## Cd3Hg3S4Se2 (Cm), +1.6% uniaxial strain along [100]
SevenNet-0 (machine-learned potential) results
average volume per atom: 28.0 A^3/atom

## MgZnO2 (P-4m2, No. 115), -1.2% biaxial strain in the (100) plane
rigid-ion Morse (force field) results
remark: without LO-TO splitting
top zone-centre optical mode: 614 cm-1

## AlPN2, two-dimensional crystal, -0.8% biaxial strain in its plane
PBE+D4 results
remark: doubtful
harmonic mean of the directional hole effective masses: 1.449 m_e

## ZrSi3C2Ge2 (P3m1, No. 156)
r2SCAN+rVV10 results
average DOS within approximately ±0.2 eV of the Fermi level: 0.346 states/eV per atom

## Rb2NiTe2 (Immm)
LDA results
lowest zone-centre optic mode frequency (negative when imaginary): 43.86 cm-1

## In2PAs (P-4m2, No. 115), -0.8% biaxial strain in the (110) plane
GFN1-xTB (tight binding) results
lowest zone-centre optic mode frequency (negative when imaginary): 30.34 cm-1

## MgZn2O3 (R3, No. 146), +0.8% biaxial strain in the (0001) plane
PBEsol results
average volume per atom: 11.9 A^3/atom

## ferroelectric lithium niobate, -0.8% uniaxial strain along [0001]
PBEsol results
average strain perpendicular to the loading direction: 0.219 %